| Compound | Symmetry | System | expt. | Theory | Remark | Result |
|---|---|---|---|---|---|---|
| monoclinic LuY3C3 | Cc, monoclinic | - | - | RS-DDH+SOC | - | computed min. direct gap 0.885 eV |
| rhombohedral Al5N3As2 | R3m, rhombohedral | - | - | PET-OMat-S (machine-learned potential) | - | formation energy -0.7 eV/atom |
| hexagonal SrO | P63/mmc, hexagonal | - | SrO (Fm-3m): shear modulus = 60.7 GPa (240 K, Hill average of single-crystal elastic constants); SrO (cubic, Fm-3m): Young's modulus = 143 GPa (293 K, polycrystal average from single-crystal data); SrO (phase not stated): transverse speed of sound = 3.584 km/s (80 K, Hill average of single-crystal elastic constants); SrO (rock salt, Fm-3m): Debye temperature = 437.8 K (298 K, from elastic constants, Hill average of single-crystal elastic constants, ultrasonic pulse) | GGA-PBEsol | - | Hill-averaged shear modulus G_H 25.90 GPa; Hill Young's modulus E_H 69.75 GPa; energy relative to the rock-salt phase 74.33 meV/atom; v_t (polycrystal) 2.453 km s⁻¹; Debye temperature Θ_D from the average sound velocity 302.4 K |
| tetragonal V5Se4 | I4/m, tetragonal | - | - | PBEsol+DMFT | - | largest local d moment surviving at long times in the paramagnet 0.391 Bohr magnetons; maximum equal-time d-shell moment 1.941 Bohr magnetons; quasiparticle mass enhancement 1/Z 1.428 |
| tetragonal Mn2C | I4/mcm, tetragonal | - | - | mTASK | - | computed energy gap 0.0 eV |
| L12 Ni3Si | - | - | - | GFN1-xTB (tight binding) | - | volume 13 Å3/atom |
| BaCa3O4 | Cmmm | at 1.5 GPa | - | rigid-ion Morse (force field) | - | volume 15 Å3/atom |
| trigonal Ni4VSi5 | P3m1, trigonal | - | - | GGA-PBEsol | - | electronic DOS in a window of about ±0.2 eV centered on the Fermi energy 0.460 states/eV per atom |
| tetragonal Al5W2Ti | P4/mmm, tetragonal | - | - | HSE | - | volume 15 Å3/atom |
| tetragonal Ni6CuW | P4/mmm, tetragonal | - | - | HSE | - | volume 11 Å3/atom |
| orthorhombic HgCu2SiS4 | Pmn21, orthorhombic | - | - | DFT-LDA | doubtful: it includes the strain energy of another functional's geometry | formation energy -0.5 eV/atom |
| orthorhombic AlGa4InP6 | Pmm2, orthorhombic | - | - | GFN1-xTB (tight binding) | - | Debye temperature Θ_D from the average sound velocity 369.0 K |
| monoclinic Zn3Au2Sc2 | C2/m, monoclinic | (100)-plane biaxial strain: -1.2% | - | r²SCAN | - | electronic DOS in a window of about ±0.2 eV centered on the Fermi energy 0.506 states/eV per atom; strain-induced change in total energy 2.312 meV/atom; average in-plane stress (tensile positive) -1.717 GPa |
| Ti6In2N | P-3m1 | at 1.5 GPa | - | HSE | - | volume 16 Å3/atom |
| rhombohedral In2Au2C3 | R3m, rhombohedral | - | - | GGA-PBEsol | - | volume 16 Å3/atom |
| orthorhombic Ru2FeNb3Ti6 | Cmmm, orthorhombic | uniaxial [100] strain of -1.5% | - | HSE | - | computed energy gap 0.0 eV |
| MgGe2I6 | C2/m | - | - | HSE | - | computed min. direct gap 3.022 eV |
| orthorhombic Pb3Mg2S3Se2 | Imm2, orthorhombic | at a pressure of 6 GPa | - | HSE | - | computed min. direct gap 1.002 eV |
| MnAu5Sb | P4/mmm | - | - | MACE-MPA-0 (machine-learned potential) | - | single-crystal elastic constant C44 19.18 GPa; ν_H 0.408; polycrystalline longitudinal sound velocity 2.825 km s⁻¹; v_t (polycrystal) 1.111 km s⁻¹; Debye temperature Θ_D from the average sound velocity 137.7 K |
| Ba2PH | P4/nmm | - | - | GGA-PBEsol | without LO-TO splitting | highest phonon wavenumber at q = 0 (without LO–TO splitting) 953 cm^-1 |
| Pd8Sn2Bi | C2/m | - | - | GGA-PBEsol | - | volume 17 Å3/atom |
| rhombohedral BiOF | R-3m, rhombohedral | under +3% shear between [1-100] and [0001] | unstrained BiOF (zavaritskite, P4/nmm): refractive index = 2.213 (at 589 nm) | HSE06+BSE | - | E_b^exc of the direct-exciton ground state 0.424 eV; BSE refractive index at 589 nm 2.341 |
| tetragonal MgBa2F6 | I4/mmm, tetragonal | - | - | PET-MAD-S 1.6 (machine-learned potential) | - | formation energy -4.1 eV/atom |
| MgPtSi | Pnma | - | - | MACE-MPA-0 (machine-learned potential) | without LO-TO splitting | highest phonon wavenumber at q = 0 (without LO–TO splitting) 346 cm^-1 |